With HSE06, we obtain for Sc5Si2Sb (space group Fmmm) a N(E) within ~0.4 eV of EF of 0.848 states/eV per atom.
With PBEsol+D3, we obtain for a Bi_Sn center in Cd2SnGeP4 (space group #82) (1 in 4) (remark: doubtful) a cell spin magnetic moment of 0.086 μ_B and a max. atomic spin moment ms of 0.013 μ_B.
Calculations on intermetallic Co4Pt3Pd2Ni (110) (space group #123) (5.6 Å film) with HSE06 yield a work function φ of 4.69 eV.
With HSE06+D3(BJ), we obtain for HfSnS3Se (space group Pm) a computed band-gap energy of 0.59 eV.
With PBEsol, we obtain for the (10-11) surface of Pt2B (space group P63/mmc) (9.8 Å film) a N(E) within ~0.2 eV of EF of 0.347 states/eV per atom.
With r2SCAN+SOC, we obtain for a neutral C_i center in calcium rhodium nitride CaRhN (space group #131) (24-atom cell, from the pure elements) a formation enthalpy of 1.71 eV.
With MACE-MPA-0 (machine-learned potential), we obtain for intermetallic IrRh2NiAl4 (space group #38) a cell volume per atom of 13.3 Å3/atom.
With rVV10, we obtain for a 2D sheet of lithium scandium iodide LiScI4 (space group #12) (4 layers) an electron affinity χ of 4.73 eV.
Calculations on a Si_Ga center (next to 4 Co and 4 Fe) in intermetallic FeCo3Ga4 (space group #123) (1 in 16) with PET-OMat-S (machine-learned potential) yield a ΔE_sub of -0.67 eV.
With r2SCAN, we obtain for intermetallic VSn (001) (space group #139) (14.8 Å film) a surface energy γ of 0.64 J/m².
With PET-OMAD-S (machine-learned potential), we obtain for a neutral H_i center in tin antimonide SnSb3 (space group #25) (32-atom cell, Sn-rich) a formation enthalpy of 0.83 eV.
Calculations on an Au_Pt center (next to 6 Mg and 3 Sc) in intermetallic MgScPt (space group #157) (1 in 18) with LDA yield a N(E) within ~0.4 eV of EF of 0.791 states/eV per atom.
Calculations on a neutral C interstitial in Y3N2 (space group R-3m) (35-atom cell, N-rich) with LDA (remark: doubtful: it includes the strain energy of another functional's geometry) yield a formation enthalpy of -0.37 eV.
Calculations on a neutral Vac_P center in lanthanum hafnium phosphide LaHfP2 (space group #166) (28-atom cell, from the pure elements) with PET-OMat-S (machine-learned potential) yield a formation enthalpy of 3.42 eV.
With PET-OMAD-S (machine-learned potential), we obtain for a neutral Vac_S center (site 2 of 3) in CdZn5S3Se3 (space group #146) (24-atom cell, from the pure elements) a formation enthalpy of 3.64 eV.
With r2SCAN, we obtain for an As_Ge center (next to 4 Sn) in tin germanide Sn5Ge7 (space group #143) (1 in 21) a N(E) within ~0.4 eV of EF of 0.183 states/eV per atom.
With EAM (force field), we obtain for intermetallic Co4Ni (space group #87) a single-crystal elastic constant C44 of 104.3 GPa, a Poisson's ratio (Hill) of 0.336, a vL (polycrystal) of 5.482 km s⁻¹, a transverse sound velocity vt of the polycrystalline aggregate of 2.727 km s⁻¹ and a Debye temperature (elastic) of 408.2 K.
Calculations on the (100) surface plane of yttrium antimonide Y2Sb (space group #129) (4.4 Å film) with r2SCAN (remark: doubtful) yield a N(E) within ~0.2 eV of EF of 1.168 states/eV per atom.
With r2SCAN, we obtain for a neutral Au-on-Al antisite in V4AuAlC2 (space group P-6m2) (32-atom cell) a N(E) within ~0.4 eV of EF of 0.555 states/eV per atom.
With HISS, we obtain for β-Na2ThF6 (10-10) (10.4 Å film) a computed band-gap energy of 9.59 eV.
Calculations on the (100) surface of ZrCuSiP (space group P4/nmm) (7.1 Å film) with LDA yield a work function φ of 4.77 eV.
With HSE06, we obtain for the (100) surface of Cs3Ag2Cl3Br2 (space group I4/mmm) (7.7 Å film) a surface energy γ of 0.13 J/m².
With r2SCAN+rVV10, we obtain for a neutral Ba vacancy (12-fold site) in Ba3LaFe2O9 (space group P-3m1) (30-atom cell) a N(E) within ~0.4 eV of EF of 0.179 states/eV per atom, a near-EF spin polarization of -0.80 %, a cell spin magnetic moment of 12.73 μ_B and a max. atomic spin moment ms of 2.645 μ_B.
With PET-OMat-S+D3(BJ) (machine-learned potential), we obtain for a 2D sheet of RhTeBr (space group #156) (4 layers) a cleavage energy Ecl of 0.42 J/m².